the copper zirconium telluride CuZr3Te6 [P31m] (compare: mixture) was studied in RPBE against the same mixture, where its ΔE_RPBE vs. competing-phase mixture equals 38 meV atom⁻¹.
the magnesium zirconium germanide MgZrGe [Pnma] (compare: mixture) was studied in RPBE against the same mixture, where its ΔE_RPBE vs. competing-phase mixture equals 71 meV atom⁻¹.
the zirconium phosphide Zr8P7 [Fm-3m] (compare: mixture) was studied in RPBE against the same mixture, where its ΔE_RPBE vs. competing-phase mixture equals 84 meV atom⁻¹.